Task: estimate the PET-OMAD-S+D3(BJ) (machine-learned potential) result for Te2Se (R3m) (+2.4% biaxial strain in the (0001) plane, other dimensions held).
Answer: strain energy per atom 8.424 meV per atom and average in-plane normal stress (+ tensile, − compressive) 2.018 GPa